reaction Ru(C6H6)(tmm)* → Ru(CH2C(CH)CH2)(C6H6)* + H* on Ru(0001) precovered with 12.6 O per nm², 1.59 nm² cell, tmm: trimethylenemethane | r2SCAN+rVV10//rev-vdW-DF2 (remark: the same calculation in rev-vdW-DF2 missed its lab check on clean surfaces' barriers; the barrier may be too low, as DFT didn't follow the whole path; it binds differently on the clean surface; the clean surface's cell may differ in width) | coverage-induced shift of the transition-state energy from its clean-surface value, both relative to the gas phase: 1.03 eV
elementary step H2* + Cl* ⟶ HCl* + H* on Cl-precovered Rh(111) at 4.0 Cl per nm², supercell area of 1.01 nm² | r2SCAN+rVV10//rev-vdW-DF2 (remark: the same calculation in rev-vdW-DF2 missed its lab check on clean surfaces' barriers; a stray imaginary mode, so a lower structure may lie near; DFT didn't follow the whole path; the slab's lower magnetic state isn't used; the clean surface's value is doubtful; it binds differently on the clean surface; the top lies below the separated reactants or products) | coverage-induced shift of the transition-state energy from its clean-surface value, both relative to the gas phase: -0.49 eV
the reaction HCOOH* → HCOO* + H* on Mo(110) precovered with 8.9 Cl per nm², 1.12 nm² cell | rev-vdW-DF2 (remark: this method missed its lab check on clean surfaces' barriers; the layer rearranges into a higher form than its reference, and a lower one may exist; it binds differently on the clean surface) | coverage-induced shift of the transition-state energy from its clean-surface value, both relative to the gas phase: 1.35 eV